[DFT (r2SCAN)] trigonal ordered AgIn0.5Al0.5O2 (No. 164): calculated band gap = 1.14 eV
[RPA@r²SCAN] orthorhombic PtPd3 (No. 65): relative energy vs. the Pm-3m polymorph = -32.86 meV per atom
[vdW-DF3-opt1] cubic BaHfIrAl (No. 216) (remark: without LO-TO splitting): top zone-centre optical mode = 233 cm-1
[rev-vdW-DF2] InS (I4/mmm): frequency of the lowest Γ-point optical mode (negative values denote imaginary frequencies) = -28.52 cm-1
[evGW0@PBEsol] tetragonal SrPb2SnTe4 (No. 123): calculated smallest direct gap = 0.833 eV
[DFT (LDA)] monoclinic Ga2ScAsS3 (No. 8): conduction-band effective mass = 0.37 m_e
[DFT (LDA)] orthorhombic Ti2V2CN3 (No. 65): formation energy per atom = -1.56 eV per atom
[MACE-MPA-0 (machine-learned potential)] tetragonal SrFeCoP2 (No. 119): formation energy per atom = -0.84 eV per atom